Calculated properties

Ge [Fd-3m], ordered alloy with Si on 1 of 32 Ge sites, neutral Ge31Si cell of symmetry I-43m, in tension along [111], other stresses relaxed
functional: r2SCAN meta-GGA
tensile stress (true) at 1% extension: 1.49 GPa
tensile stress (true) at 2.5% extension: 3.75 GPa
tensile stress (true) at 5% extension: 6.97 GPa
tensile stress (true) at 7.5% extension: 9.51 GPa
tensile stress (true) at 10% extension: 11.8 GPa
tensile stress (true) at 12.5% extension: 13.5 GPa

hydroxylated m-HfO2(001) slab with 7.6 bridge-bonded OH per nm² of surface, C atom (in CHO2; bonded to H and 2 O) of reacted HCOOH (split into CHO2 (on Hf) and H (on O)), adsorbed at a surface density of 0.95 × 10¹⁴ per cm²
functional: HSE06 ΔSCF on r2SCAN+rVV10 geometries
remark: not checked against measurements; other products may be lower; less sure, as electrons probably drifted into a level that the hole pulls down
C 1s XPS peak shift on the binding-energy scale (zero at C bonded to H and 2 O in gas-phase HCOOH): -1.99 eV